First-principles data

## YLu3Zr2P6 in Amm2
HSE06 results
theoretical E_gap: 0.00 eV